| Compound | Space group | Case | Theory | Remark | Change of the net moment by a vacancy [μB] |
|---|---|---|---|---|---|
| Cs2ZnTe2 | Ibam | neutral Zn vacancy | r2SCAN | - | 0.00 |
| AcPt2In | Pnma | neutral Pt vacancy | r2SCAN | - | 0.00 |
| Ti3CuN | Cmcm | neutral point defect V(N) | r2SCAN | - | 0.00 |
| Ta3Cr3N | Fd-3m | neutral N vacancy | r2SCAN | - | -0.88 |
| GaGeTe | R-3m | neutral point defect V(Te) | r2SCAN+rVV10 | - | 0.00 |
| Ruddlesden–Popper NaNdTiO4 | P-421m | neutral point defect V(O) | r2SCAN | 4f moments left out | 0.00 |
| orthorhombic Y2TiO5 | Pnma | neutral O vacancy | r2SCAN | - | 0.00 |
| La3AgSn3 | C2/m | neutral point defect V(Sn) | PBEsol | - | 0.00 |